rev-vdW-DF2 predicts that SnMgO$_2$ (I4mm, tetragonal) has a formation energy from the elements of -2.0 eV atom⁻¹. MS-PBEl gives La2PdZnSb2O2 (P-4m2) (remark: doubtful: it includes the strain energy of another functional's geometry) a formation energy from the elements of -1.8 eV atom⁻¹. r2SCAN meta-GGA predicts that Ti5Ir6Cu (Immm) has a formation energy from the elements of -0.8 eV atom⁻¹. DFT (PBEsol) predicts that ordered HgSn$_2$Se$_{2.5}$Te$_{0.5}$ (P3m1, trigonal) has a formation energy from the elements of -0.3 eV atom⁻¹. SevenNet-0 (machine-learned potential) gives HgPb$_5$S$_4$Se$_2$ (P-6m2, hexagonal) a formation energy from the elements of -0.4 eV atom⁻¹. DFT (PBEsol) gives ordered YCo$_4$Si$_{0.5}$Ge$_{0.5}$ (Immm, orthorhombic) a formation energy from the elements of -0.3 eV atom⁻¹. MACE-MPA-0 (machine-learned potential) gives NiCr$_2$B$_2$ (Immm, orthorhombic) a formation energy from the elements of -0.4 eV atom⁻¹. SevenNet-0 (machine-learned potential) gives Al$_4$Ir$_2$Mn (R-3m, rhombohedral) a formation energy from the elements of -0.7 eV atom⁻¹.